{"formula": "the aqueous reaction Si(CH3)3(OSi(OH)3) + HCl → SiCl(CH3)3 + Si(OH)4", "case": "undissociated molecules at 1 mol/L in pure water, no explicit solvent", "xc": "r2SCAN-D4/SMD//B3LYP-D4", "remark": "checked against only a few measurements", "free-energy change ΔG from reactants to products at 25 °C [kJ mol⁻¹]": -9.6}